{"compound": "InGa2Al2B3P8", "space_group": "P2", "method": "LDA", "remark": "doubtful: it includes the strain energy of another functional's geometry", "mixing enthalpy with respect to P222 Ga3Al2B3P8 and P222 In3Al2B3P8 [meV atom⁻¹]": 3.251}